Simulation summary

compound & space group & case & functional & remark & result \\
\hline
Ni3InGa2 & P6/mmm & - & G0W0 from r2SCAN & - & inelastic lifetime τ of 2 eV electrons in the G0W0 approximation 9.1 fs; mean free path for inelastic scattering of 2 eV electrons at the G0W0 level 7.6 nm; mean free path for inelastic scattering of 5 eV electrons at the G0W0 level 2.2 nm; inelastic lifetime τ of 2 eV holes in the G0W0 approximation 4.3 fs; G0W0 hole inelastic mean free path at 2 eV 0.7 nm \\
orthoferrite FeSmO3 & #62 & - & Boltzmann equation in r2SCAN+U & - & κC/(κP + κC) at T = 600 K (r2SCAN+U phonon BTE) 20.11 %; mean phonon Γ/ω at 600 K (r2SCAN+U BTE) 5.32 % \\
Ti3Al3C & Fd-3m & - & DFT (r2SCAN) & - & lowest principal value of ρe-ph at room temperature from r2SCAN with any correction for spin-orbit interaction 116.62 μΩ-cm \\
Zr2TcRu & Fm-3m & - & PBEsol with the coupling to phonons & - & Sommerfeld coefficient 4.80 mJ/(mol K²) \\
Sb2AsS2 & #12 & gap: HSE06, wavelength: 589, thickness: 500 & r2SCAN+rVV10 with independent particles and HSE06's gap, at long wavelengths & - & index of refraction n(λ → ∞) at the independent-particle level 3.79; long-wavelength birefringence in the independent-particle approximation 0.306 \\
ZrGd2O5 & #14 & - & DFT (r2SCAN) & without LO-TO splitting & top zone-centre optical mode 733 cm-1 \\
AlIn3P4 & #215 & - & derived from AMSET without the carriers' screening of phonons (r2SCAN's bands fitted to HSE06's, with spin-orbit coupling), and from the phonons' Boltzmann equation (r2SCAN+rVV10) & - & maximum p-type thermoelectric figure of merit at 900 K (κL scaled from 300 K) 0.395 \\
W7Hf & #229 & - & the bands' velocities (r2SCAN, with PBEsol's spin-orbit correction) & - & plasma frequency (r2SCAN, with any SOC correction) 5.74 eV \\
In6ZrLi(100) slab & #123 & - & DFT (r2SCAN) & - & surface energy γ 0.66 J m⁻² \\
orthorhombic CrB & - & - & DFT (r2SCAN) & - & net spin moment 0.00 μ_B/atom \\
ScHfRh2 & I4/mmm & - & DFT (r2SCAN) & - & volume per atom 16.9 Å3/atom \\
Ga2Ag2Se3S & #5 & - & r2SCANh & - & volume per atom 23.9 Å3/atom \\
LaBO3 & R-3c & - & DFT (r2SCAN) & - & E_form -3.28 eV per atom \\
Al3Y4Li & #229 & - & DFT (r2SCAN) & - & energy width of the hyperbolic regime 0.00 eV; chroma C* 4; CIELAB lightness 78; CIE a* 3; b* component in CIE L*a*b* color space -1; smallest principal value of ħω_p 3.64 eV \\
MgZrO3 & R-3 & (0001) surface & DFT (r2SCAN) & - & surface energy γ 1.06 J m⁻² \\
InCdSbTe & #31 & - & DFT (r2SCAN) & - & r2SCAN-calculated ε_inf 10.60 \\